Q: What does r2SCAN+rVV10 give for 1-octanethiol adsorbed on amorphous SiO2 with 4.1 OH per nm² (2.90 nm² cell) (remark: one patch of a glass that a learned potential made; the slab has a lower form)?
A: The closest approach of the molecule's S to any surface H atom is 2.22 Å and the net Bader charge of the adsorbed molecule is 0.09 e.